DFT results

We ran HSE06 ΔSCF on r2SCAN+rVV10 geometries on a surface Si atom (bonded to 3 Si, and to N of the adsorbate; 0.5 Å below the adsorbate-free surface's top heavy atom) beside intact adsorbed MeNH2 on clean Si(100)-p(2×2) with buckled dimers (coverage 0.85 per nm²) and found that its EB(Si 2p3/2) (adsorbate-free surface E_vac = 0, calibrated to one experimental line) is 105.04 eV and its Si 2p3/2 chemical shift referenced to the substrate's own Si 2p3/2 line is 0.75 eV.